Calculated properties

| formula | space group | system | theory | remark | result |
|---|---|---|---|---|---|
| CaPtSn | Pnma | - | r²SCAN | - | Ca RMS displacement per axis at 0 K 0.052 angstrom; Pt RMS displacement per axis at 0 K 0.034 angstrom; Sn RMS displacement per axis at 0 K 0.037 angstrom |
| MnPF | P-1 | - | r²SCAN | - | RMS atomic displacement (F, a axis, 298 K) 0.101 angstrom; root-mean-square displacement of fluorine atoms along b at 298 K 0.137 angstrom; rms displacement of F along c at 298 K 0.121 angstrom |
| CsMgPO4·6H2O | P63mc | - | r2SCAN+rVV10 | has imaginary modes | max. phonon frequency 3389 cm^-1 |
| Pr5As2O10Cl | C2/m | - | r²SCAN | - | electron Fröhlich coupling constant 3.46; polaron binding energy for electrons 148 meV; effective mass of the electron polaron 1.7 m0; Fröhlich α (holes) 7.60; effective longitudinal optical phonon frequency 41 meV |
| ZrVSi2O7 | C2 | - | r2SCAN+U | - | average phonon frequency of the Zr atoms 227 cm^-1; average phonon frequency of the V atoms 230 cm^-1; average phonon frequency of the Si atoms 591 cm^-1; average phonon frequency of the O atoms 500 cm^-1 |
| hexagonal boron nitride | - | free holes | r2SCAN+SOC | - | Seebeck coefficient α for a doping density of 1e+18/cm³ at 600 K 798 uV/K; Seebeck coefficient α for a doping density of 1e+19/cm³ at 600 K 600 uV/K; Seebeck coefficient α for a doping density of 1e+20/cm³ at 600 K 401 uV/K; Seebeck coefficient α for a doping density of 1e+21/cm³ at 600 K 202 uV/K |
| La4Pd12Cu | Im-3m | - | r²SCAN | - | Tc assuming an effective Coulomb repulsion μ* of 0.10 0.00 K; Tc assuming an effective Coulomb repulsion μ* of 0.16 0.00 K |
| BiP3O9 (bismuth metaphosphate) | P2_1/c | n-type carriers | HSE06+SOC | - | Seebeck coefficient α for a doping density of 1e+18/cm³ at 600 K -744 uV/K; Seebeck coefficient α for a doping density of 1e+19/cm³ at 600 K -546 uV/K; Seebeck coefficient α for a doping density of 1e+20/cm³ at 600 K -348 uV/K; Seebeck coefficient α for a doping density of 1e+21/cm³ at 600 K -153 uV/K |